DFT results

## SiH(OH)-Si + H₂O₂ reaction (aqueous Si-Si oxidation, Si(100) modeled as an edge of the H-terminated Si10 cage), 3 further explicit waters, etchant at 1 mol/L, multistep oxidation
PBE0-D3(BJ)/SMD//B3LYP-D4 results
remark: this method missed its lab check; the change with temperature is unreliable
log10 of the Eyring rate constant per bond (s⁻¹) at 80 °C and 1 M etchant: -0.1